Compound, System, Method, Remark, Result
monoclinic P21/c ZrO2 doped with 12.5% C on the cation sites, "0 GPa, Zr28C4O64 quasirandom supercell, single configuration", r2SCAN+rVV10, -, mean static permittivity (at fixed strain) 16.7; lowest principal static permittivity (at fixed strain) 15.7; middle principal static permittivity (at fixed strain) 16.5; highest principal static permittivity (at fixed strain) 17.9
"Ca-doped m-ZrO2 (space group P21/c), 3.12 cat.% Ca, with 1.56% compensating and 1.56% uncompensated vacancies on the O sites", "0 GPa, Zr31CaO62 quasirandom supercell, single configuration", LDA, not checked against measurements, mean static permittivity (at fixed strain) 19.4; mean optical permittivity 5.47; lowest principal static permittivity (at fixed strain) 16.1; middle principal static permittivity (at fixed strain) 20.3; highest principal static permittivity (at fixed strain) 22.0
tetragonal-phase ZrO2 with space group P42/nmc, "coherent with the (011) plane of the polar phase at -1% biaxial strain, in its own most stable orientation", r²SCAN, the same calculation in r2SCAN+rVV10 missed its lab check, "mean static permittivity (at fixed strain) 62.9; static permittivity normal to the film (at fixed strain, with its fourfold axis in the film's plane) 117.1; lowest principal static permittivity (at fixed strain) 17.9; middle principal static permittivity (at fixed strain) 53.6; highest principal static permittivity (at fixed strain) 117.1"
"tetragonal (P42/nmc) phase of ZrO2 doped with Ga on 6.25% of cation sites, with 1.56% of the O sites vacant for charge compensation", "0 GPa, Zr30Ga2O63 quasirandom supercell, single configuration", r²SCAN, the same calculation in r2SCAN+rVV10 missed its lab check, mean static permittivity (at fixed strain) 46.9; lowest principal static permittivity (at fixed strain) 19.0; middle principal static permittivity (at fixed strain) 54.5; highest principal static permittivity (at fixed strain) 67.1
Pca2₁ HfO2 with 6.25% Ce on the cation sites, "(001) film, +2% epitaxial strain, one Hf30Ce2O64 SQS supercell", LDA, not checked against measurements, mean static permittivity (at fixed strain) 24.5; static permittivity normal to the film (at fixed strain) 24.1; mean optical permittivity 5.35; static permittivity along the long axis a (at fixed strain) 21.5; static permittivity along b (at fixed strain) 27.8; static permittivity along the polar axis c (at fixed strain) 24.1
"tetragonal (P42/nmc) phase of ZrO2 doped with Ca on 3.12% of cation sites, with 1.56% of the O sites vacant for charge compensation", "polar-phase (111) in-plane lattice, ε_∥ = +2%, this phase in its lowest-energy epitaxial orientation, single quasirandom Zr31CaO63 supercell", LDA, "the same calculation in r2SCAN+rVV10 missed its lab check; the tetragonal cell is distorted, and is tetragonal only on average", "mean static permittivity (at fixed strain) 44.8; static permittivity normal to the film (at fixed strain, with its fourfold axis at about 55° to the film's normal) 29.2; lowest principal static permittivity (at fixed strain) 21.7; middle principal static permittivity (at fixed strain) 38.9; highest principal static permittivity (at fixed strain) 73.8"
perovskite-type LaAlO3, "(110) film, 0% epitaxial strain, C2/c phase, pseudocubic a ≤ b, monodomain, at constant strain and T = 0 K", PBEsol, not checked against measurements; its symmetry isn't settled, mean static permittivity 26.9; static permittivity normal to the film 28.5; static permittivity along a 26.9; static permittivity along b 26.9; static permittivity along c 26.9
Sr-doped polar orthorhombic Hf0.75Zr0.25O2 (Pca2₁) with Sr on 3.12% of cation sites and charge-compensating vacancies on 1.56% of O sites, "0 GPa, Hf23Zr8SrO63 quasirandom supercell, single configuration", LDA, -, mean static permittivity (at fixed strain) 22.0; static permittivity along the long axis a (at fixed strain) 19.7; static permittivity along b (at fixed strain) 23.6; static permittivity along the polar axis c (at fixed strain) 22.8
monoclinic P21/c HfO2 with 6.25% cation-site Sc doping and 1.56% of O sites vacant for charge compensation, "polar-phase (001) in-plane lattice, ε_∥ = 0%, this phase in its lowest-energy epitaxial orientation, single quasirandom Hf30Sc2O63 supercell", r²SCAN, not checked against measurements, "mean static permittivity (at fixed strain) 17.5; static permittivity normal to the film (at fixed strain, with its long axis along the film's normal and its twofold axis in the film's plane) 15.0; mean optical permittivity 4.54; lowest principal static permittivity (at fixed strain) 14.6; middle principal static permittivity (at fixed strain) 18.8; highest principal static permittivity (at fixed strain) 19.0"
rutile-type TiO2 with 1 Ce substituted for Ti per 8 formula units, "stress-free, space group P1, the ideal rutile cell's axes a ≤ b, single domain at 0 K and fixed strain", LDA, "the same calculation in r2SCAN+rVV10 missed its lab check; a very soft mode makes the permittivity uncertain along one axis; functionals disagree on how polar it is; the cell is polar, so this may be a frozen ferroelectric's response; undoped rutile TiO2 comes out much too soft", mean static permittivity 219; static permittivity along a 246; static permittivity along b 201; static permittivity along c 209
"Ge,Ti-codoped polar orthorhombic Hf0.5Zr0.5O2 (Pca2₁) with 3.12% Ge and 3.12% Ti on the cation sites", "0 GPa, Hf15Zr15GeTiO64 quasirandom supercell, single configuration", r²SCAN, -, mean static permittivity (at fixed strain) 26.1; static permittivity along the long axis a (at fixed strain) 21.1; static permittivity along b (at fixed strain) 28.9; static permittivity along the polar axis c (at fixed strain) 28.2
perovskite-type SrTiO3, "(110) film clamped to the lattice of BaSnO3, space group Cc, pseudocubic axes a ≤ b, single domain at 0 K and fixed strain", r2SCAN+rVV10 with PBEsol's Born charges and ε∞, "this method missed its lab check; the cell is polar, so this may be a frozen ferroelectric's response; omits the quantum motion that keeps real SrTiO3 non-polar", mean static permittivity 43.8; static permittivity normal to the film 39.1; static permittivity along a 47.5; static permittivity along b 47.5; static permittivity along c 36.6
"(La, Sc) co-substituted perovskite SrTiO3 (2 La on Sr sites and 2 Sc on Ti sites per 8 formula units)", "one quasi-random cell, stress-free, space group Cc, pseudocubic axes a ≤ b ≤ c, single domain at 0 K and fixed strain", LDA, "the same calculation in r2SCAN+rVV10 missed its lab check; the cell is polar, so this may be a frozen ferroelectric's response; its symmetry isn't settled; omits the quantum motion that keeps real SrTiO3 non-polar", mean static permittivity 86.4; static permittivity along a 80.3; static permittivity along b 80.3; static permittivity along c 98.5
tetragonal (P42/nmc) ZrO2 with Y on 12.5% of the cation sites and compensating vacancies on 3.12% of the O sites, "clamped to the polar phase's (111) plane at 0% biaxial strain, in its own lowest orientation, one quasi-random Zr28Y4O62 cell", PBEsol, "the same calculation in r2SCAN+rVV10 missed its lab check; the tetragonal cell is distorted, and is tetragonal only on average", "mean static permittivity (at fixed strain) 35.0; static permittivity normal to the film (at fixed strain, with its fourfold axis at about 55° to the film's normal) 31.6; lowest principal static permittivity (at fixed strain) 30.8; middle principal static permittivity (at fixed strain) 33.7; highest principal static permittivity (at fixed strain) 40.6"
tetragonal polymorph of ZrO2 (P42/nmc) with cerium replacing 12.5% of the host cations, "polar-phase (111) in-plane lattice, ε_∥ = -2%, this phase in its lowest-energy epitaxial orientation, single quasirandom Zr28Ce4O64 supercell", r²SCAN, the same calculation in r2SCAN+rVV10 missed its lab check, "mean static permittivity (at fixed strain) 48.6; static permittivity normal to the film (at fixed strain, with its fourfold axis at about 55° to the film's normal) 64.5; lowest principal static permittivity (at fixed strain) 20.0; middle principal static permittivity (at fixed strain) 42.7; highest principal static permittivity (at fixed strain) 83.0"
"(Al, P) co-doped anatase TiO2 (1 Al_Ti + 1 P_Ti in 16 f.u.)", "minimum-energy configuration among those examined, no residual stress, sp. gr. P1, anatase parent-cell axes (a ≤ b), monodomain at constant strain and 0 K", PBEsol, "the same calculation in r2SCAN+rVV10 missed its lab check; the cell is polar, so this may be a frozen ferroelectric's response", mean static permittivity 38.8; static permittivity along a 45.9; static permittivity along b 47.2; static permittivity along c 23.3